Simulation summary

At the r²SCAN with semicore states level, an O atom (bonded to 4 In at 2.10 to 2.23 Å) (the lower in coupling of 2 such) in am-In₂O₃ (quenched structure 2, no defects) (remark: such values missed their lab check; a learned potential made the glass) shows a C_Q(¹⁷O) of -2.89 MHz. At the HSE06 level, the Au_Si–Cᵢ complex in diamond cubic silicon (space group Fd-3m) (charge 0, spin 3/2, about Cs symmetry, nucleus: Si with 3 Si at 2.38 to 2.39 Å and 1 Au at 2.53 Å, 5.66 Å from the atom with the most spin) (remark: a state with opposed spins is lower; the ground state is unsure; rough, as it's sensitive to the k-mesh; the isotropic part lacks core polarization) shows a ²⁹Si principal hyperfine coupling constant (smallest in magnitude) of -12.2 MHz, an intermediate-magnitude principal value of the ²⁹Si hyperfine tensor of -12.7 MHz and a silicon-29 hyperfine interaction along the principal axis of strongest coupling of -20.4 MHz. At the r²SCAN+rVV10 level, NO on mixed F/NH-terminated β-Si₃N₄(0001), 6.0 F and 6.0 NH per nm² (molecular adsorbate, areal density 0.67 nm⁻²) shows a deformation energy of the substrate of 0.01 eV, an adsorbate deformation energy of 0.00 eV, an adsorbate-surface interaction energy relative to the deformed fragments of -0.22 eV, a nonlocal correlation contribution to the adsorption energy (dispersion) of -0.10 eV, a ΔZPVE upon adsorption of 0.02 eV and a maximum harmonic frequency of the adsorbate of 1967 cm^-1. According to rev-vdW-DF2, the reaction Hf(HN(CH₃)₂)(NH)* → Hf(NH)* + HN(CH₃)₂* on Hf/N-terminated HfN(100) (remark: the program warned about an electronic state) has a Hf–N distance in the transition state, breaking bond of 2.72 Å, a ν_imag of the transition state (magnitude, slab frozen) of 112 cm^-1, a net QTAIM charge on the adsorbate in the transition state of -0.11 e and a zero-point vibrational energy correction to the forward reaction barrier of -0.03 eV. According to r2SCAN, W on Ta's site in amorphous Ta50C25N25 (mean over sites) (remark: not checked against measurements; a learned potential made the glass; sites were chosen for an easy hop of the host's atom) has an Eb(solute–V_Ta), neighbouring pair, positive for attraction of -0.11 eV, a vacancy exchange barrier with a neighboring Ta vacancy of 1.46 eV and a relative activation energy for vacancy hopping vs Ta (barrier difference less binding) of 0.22 eV. At the r²SCAN-D4//ωB97X-D3(BJ) level, the gas-phase dissociation MoS → Mo + S (remark: not checked against measurements) shows a bond strength (BDE, 0 K) of 3.83 eV. At the r2SCAN level, substitutional N at the O site in a-InGaZnO with In:Ga:Zn = 2:2:1 (O site, original bond lengths 1.84 Å (Ga), 2.02 Å (Zn), 2.09 Å (In)) (remark: a learned potential made the glass; not checked against measurements, and a related check on crystals missed; the RPA puts such levels lower in energy; one site in one model) shows an E_CBM - E(1−/1+) of 0.46 eV. At the HSE06-D3(BJ)//r²SCAN+rVV10 with a CCSD(T) cluster correction level, the etch step (*O)2Si(CH3)2 + HF(g) + NH3(g) → (*O)2SiF(CH3) + CH4(g) + NH3(g) (HF replacing CH3, with NH3 as the proton's relay) on amorphous SiO2 with 4.1 Si-CH3 per nm² (at the Si that starts bonded to O at 1.64, O at 1.65, C at 1.84 and C at 1.85 Å, whose 1.84 Å bond breaks, 1.45 nm² cell) (remark: not checked against measurements; one patch of a glass that a learned potential made; one site of one small amorphous model) shows an energy change on co-adsorbing the two unreacted molecules (negative means bound) of -0.96 eV. According to LAK ΔSCF on r²SCAN geometries, an In atom (neighbours O at 2.07, 2.08, 2.14, 2.21, 2.38 and 2.38 Å; nearest metal Zn at 3.07 Å; 2.69 Å from the defect) at interstitial H (charge +1; as a hydroxyl; nearest metals Ga at 2.5 Å, Ga at 2.5 Å, In at 2.7 Å, In at 2.7 Å and In at 3.0 Å) in amorphous InGaZnO4 (cooled at 3 K/ps) (remark: not checked against measurements; a learned potential made the glass; without the cell's charged background, about 0.2 eV higher per unit of positive charge) has an In 3d chemical shift in binding energy, referenced to the average of all In sites in the defect-free film of 0.26 eV. According to rev-vdW-DF2, H₂O adsorbed at the Al-terminated γ-TiAl(110) surface has a ΔZPVE on adsorption of 0.07 eV, a q_Bader(ads) of -0.12 e, a ΔΦ upon adsorption (1 adsorbate per 1.37 nm²) of -0.29 eV and a maximum harmonic vibrational wavenumber of the adsorbate of 3538 cm^-1. According to RPBE, Ta at the coincidence interface of Cu(111) with β-Si3N4(0001) (one solute atom per 0.50 nm², matched at 9:1 surface cells, rotated by 0°, Si3N4 strained by -0.3% and -0.3%) (remark: not checked against measurements; an idealized interface, with no sites tried inside the Si3N4) has an energy change on moving the solute from a substitutional site in bulk Cu to the most stable segregation site of -0.79 eV. At the PBEsol level, Au1 Li3 (space group Fm-3m) (structure optimized with r2SCAN) (remark: the lattice has imaginary phonons at 295 K in one or more functionals) shows a Sharvin conductance per unit area through the (001) plane of 0.635 ×10¹⁵ S/m², a Sharvin conductance per unit area through the (110) plane of 0.578 ×10¹⁵ S/m² and a Sharvin conductance per unit area through the (111) plane of 0.617 ×10¹⁵ S/m². At the transition-state theory on rev-vdW-DF2//r²SCAN+rVV10 level, the reaction MoOCl4 → MoOCl3* + Cl* at a full inhibitor layer of butylphosphonic acid (bound by BuPO3H2 → PC4H10O3* + ½ H2; 5.4 per nm²) on clean W(110) surface (supercell area 1.48 nm², p_gas = 10 Pa) (remark: not checked against measurements; each molecule is taken to wait as the bound ion; from a constrained structure, not a true saddle; includes a rearrangement of the surface; the adsorbed precursor is ionized, so this holds only at about one per cell; the inhibitors move aside, over an unknown barrier; the product can fall back, so it assumes a further step that takes 1 s; the top may be a constrained point on the way into the layer; with estimated vibrations) shows a log10(net TOF / s⁻¹) at 250 °C, without competing reactions of -10.6, a log10(net TOF / s⁻¹) at 400 °C, without competing reactions of -8.6 and a log10(net TOF / s⁻¹) at 550 °C, without competing reactions of -8.7. According to r²SCAN+rVV10, a surface Ru atom (bonded to H and 9 Ru, and to S of the adsorbate; 0.1 Å above the adsorbate-free surface's top heavy atom) beside reacted BuSH (split into C4H9S (on Ru) and H (on Ru)) on clean Ru(0001) surface (adsorbed at an areal density of 0.99/nm²) (remark: other products may be lower) has a r(Ru-H) of 1.83 Å, a shortest Ru-Ru bond distance of 2.61 Å, a largest bonded Ru–Ru distance of 2.79 Å and a length of the Ru-S bond to the adsorbed species of 2.29 Å. At the r2SCAN level, a near-interface Si dangling bond with three Si back-bonds at HfO₂/Si(001) (0.7 Å into the Si from interface 2, the lower (001) face of Si against HfO2, total charge 0, reaction: Si• + H2O → Si-OH + H) (remark: one path at one site in one model; the released atom ends up bonded, not free; an end point may not be fully relaxed; more than one step, with one saddle converged; not checked against measurements) shows an activation barrier in the forward direction of 0.36 eV. According to transition-state theory on r²SCAN+rVV10, the reaction [C4H7O]* + HfCl4 → Cl* + [C4H7O]HfCl3* at a full inhibitor layer of butanal (bound by butanal → C4H7O* + ½ H2; 5.6 per nm²) on clean (100)-oriented TiN surface (supercell area 1.78 nm², p_gas = 10 Pa) (remark: not checked against measurements; from a constrained structure, not a true saddle; with estimated vibrations) has a log10 of the prefactor of the reaction from the adsorbed state in s⁻¹ at 250 °C of 11.6 and a log10 of the forward rate constant from the adsorbed state (s⁻¹) at 250 °C of 1.5. At the HSE06 level, substitutional tin (Sn_Ga) with additional hydrogen near the a-SiO₂/a-InGaZnO₄ heterointerface (a-InGaZnO₄ side of interface 1, d = 2.6 Å) (remark: one site in one model; not checked against measurements) shows a binding energy of H relative to a free H atom (positive if bound), Fermi level at the VBM of amorphous InGaZnO₄ of 5.17 eV, an energy gain on capture of a free H atom (positive if bound), Fermi level at the centre of the a-InGaZnO₄ gap of 3.86 eV and a binding energy with respect to atomic H (positive = exothermic binding) at EF = EC of amorphous InGaZnO₄ of 2.55 eV. According to LDA, polar o-HfO₂ with 9.38% of the cations replaced by Ba and 4.69% of the O sites left vacant as compensation (zero stress, single Hf₂₉Ba₃O₆₁ SQS, homogeneous polarization switching via the tetragonal phase) (remark: not checked against measurements; a more distorted form of the stress-free polar phase is lower; the tetragonal structure is no minimum here, so the path may pass by others) has a polarisation switching barrier of 56.3 meV per formula unit, a ΔE between final and initial polarization states, E_final − E_initial, with dopants kept on their original sites of 51.3 meV per formula unit and a spontaneous polarisation along c, taken as half the switched charge of 40.2 μC/cm². According to HSE06, an O vacancy near the interface of a HfO₂ and SiO₂ bilayer on Si(001), HfO₂ outermost (0.5 Å into the amorphous SiO2 from interface 2, the first interface of SiO2 with HfO2, at a site bonded to 2 Hf + 1 Si) (remark: one site in one model) has an integrated spin density in charge state +1 of 1 μB, a d_min(Si-Hf) across the vacancy, q = +1 of 3.08 Å and a highest Hirshfeld atomic spin density, on Si, q = +1 of 0.46 μB. At the r2SCAN level, an O atom (bonded to 1 In, 1 Ga and 1 Zn; 2.49 Å from the defect) at interstitial H (charge -1; as H on metal; nearest metals Ga at 1.7 Å, Zn at 2.0 Å, Zn at 2.4 Å, Zn at 2.8 Å and Zn at 3.2 Å) in amorphous mixed oxide of indium, gallium and zinc in the atomic proportions 2:1:3 (remark: such values missed their lab check; a learned potential made the glass; usually not the lowest form at this charge) shows a C_Q(¹⁷O) of 5.65 MHz and an asymmetry parameter η of the electric field gradient tensor of 0.81. At the one-shot HSE06 on r²SCAN+rVV10 orbitals and geometries level, a freestanding (-111)-oriented monoclinic Hf₀.₅Zr₀.₅O₂ (P21/c) thin film with a thickness of 6 cation layers (Hf and Zr in alternate planes, bare, doped with 1 La for Hf and 1 interstitial H per 44 Å² cell, dopants in the second cation layer) (remark: not checked against measurements) shows a dopant solution energy (H₂O and hexagonal La₂O₃ consumed, monoclinic HfO₂ formed) of 0.945 eV per La. At the PBEsol level, rutile-structured TiO₂ with Ti-site co-substitution of 1 Ga and 1 V per 8-f.u. supercell (most stable configuration found, fully relaxed cell, P1 symmetry, parent rutile axes a ≤ b, monodomain response at 0 K and fixed strain) (remark: the same calculation in r2SCAN+rVV10 missed its lab check; the cell is polar, so this may be a frozen ferroelectric's response; undoped rutile TiO2 comes out much too soft) shows a dielectric constant along c between fields of ±1 MV/cm of 74.5, an electric polarisation induced by a 1 MV/cm field in the less polarisable sense of the c axis of 6.41 μC/cm², a stored energy density at 1 MV/cm along c (stiffer field polarity) of 3.16 J/cm³, a change in c-axis polarization on applying 1 MV/cm along c with the softer polarity of 6.61 μC/cm² and an electrostatic energy density stored under a field of 1 MV/cm applied in the softer sense of the c axis of 3.32 J/cm³. According to PBE0-D3(BJ)//ωB97X-D3(BJ), the dipolar dissociation (DD) channel e⁻ + TaF₃(NH₂) → F⁻ + [TaF₂(NH₂)]⁺ + e⁻ (gas phase) (remark: not checked against measurements) has a minimum energy thermochemically required for the reaction at 0 K of 9.58 eV. According to LDA on r²SCAN+rVV10 geometries, a free-standing (101) film of 6 cation layers cut from tetragonal (P42/nmc) Hf0.5Zr0.5O2 (indexed on a 3.6 × 3.6 × 5.2 Å cell, Hf and Zr in alternate planes, bare, doped with 1 Sr for Hf and 1 O vacancy per 45 Å² cell, dopants in the middle layers) (remark: not checked against measurements; the doped film is only metastable) has a solution energy E_sol referenced to NaCl-type SrO and monoclinic HfO₂ of 1.197 eV per Sr and a magnitude of the dopant-induced change in the vacuum potential step across the slab of 0.12 eV. At the ωB97M-V//ωB97X-D3(BJ) level, RuCl₄ → RuCl₃ + Cl (gas phase) (remark: not checked against measurements; a ground state's spin is unsure) shows a bond strength (BDE, 0 K) of 2.39 eV. At the RPBE on rescaled rev-vdW-DF2 geometries level, the Si-terminated ZrSi₂(021) slab with I substituted at one Si site 5.6 Å below the surface (axes c < a < b) (remark: the same calculation in rev-vdW-DF2 missed its lab check on pure metals) shows an I-for-Si substitutional energy with μ(I) = E(HI, gas) − ½E(H₂, gas) and μ(Si) = E(solid Si) per atom of 3.54 eV. According to RPBE + transition-state theory with a kT/h prefactor, an ordinary bond between two C atoms close to where SiO₂ meets the polar faces of 4H-SiC (interface model 4) (1.1 Å into the 4H-SiC from interface 1, the Si face, (0001), of 4H-SiC against SiO2, total charge 0, reaction: C-C + NH3 → C-NH2 + H-C) (remark: one path at one site in one model; not checked against measurements) has a log10 kf (kf in s⁻¹, ZPE-corrected) at 125 °C of -26.9, a log10 kf (kf in s⁻¹, ZPE-corrected) at 400 °C of -10.4, a log10 of the backward rate constant in s⁻¹, including ZPE correction, at 125 °C of -8.8 and a log10 of the backward rate constant in s⁻¹, including ZPE correction, at 400 °C of 0.3. At the ωB97M-V//r²SCAN+rVV10 level, the reaction AsH2C(CH3)3(g) → AsHC(CH3)3* + H* (dissociative adsorption; AsHC(CH3)3 goes to the Al atom and H to the As atom) at two bonded surface atoms (bare Al and bare As) on clean AlAs (110) (1.36 nm² supercell) (remark: r2SCAN+rVV10 missed its lab check on barriers) shows an activation barrier from the adsorbed state of 1.56 eV, an ETS − E(separated reactants) of 0.35 eV and a reverse activation barrier Ea(rev) of 1.21 eV. According to LAK, La7 Pt3 (space group P6₃mc) (structure optimized with r2SCAN) has a vF (Fermi-surface average) of 2.16 ×10⁵ m/s. According to CCSD(T)//ωB97X-D3(BJ), Cl atom elimination from ReO₂Cl₂ upon gas-phase electron capture to leave the ReO₂Cl⁻ anion (remark: not checked against measurements; some of this molecule's thresholds have a large triples correction) has a minimum energy thermochemically required for the reaction at 0 K of 0.69 eV. At the B2GP-PLYP-D3(BJ)//ωB97X-D3(BJ) level, the gas-phase dissociative ionization e⁻ + InMe2(OSiMe3) → InMe2 + OSiMe3⁺ (rearranged) + 2 e⁻ (remark: not checked against measurements) shows a minimum energy thermochemically required for the reaction at 0 K of 10.21 eV. At the PBE0-D3(BJ) level, the gas-phase reaction BH2(SMe) → BH + MeSH (remark: not checked against measurements; the saddle lies below the separated products) shows a single-step enthalpy barrier at 298 K of 407.7 kJ/mol and a ΔS‡ (298 K, 1 bar), one step of 4 J/(mol K).